{"formula": "K₂Sn₂Si₂O₇", "sg": "P-3m1, no. 164", "xc": "DFT-r2SCAN", "calculated direct band gap with SOC [eV]": 3.52}
{"formula": "AcP₅", "sg": "P2₁/m, no. 11", "xc": "DFT-r2SCAN", "calculated direct band gap with SOC [eV]": 0.77}
{"formula": "weberite Ca₂Sb₂O₇", "xc": "DFT-r2SCAN", "calculated direct band gap with SOC [eV]": 3.04}
{"formula": "NaPb₂SbBr₈", "sg": "P2/m, no. 10", "xc": "r2SCAN+rVV10", "calculated direct band gap with SOC [eV]": 2.31}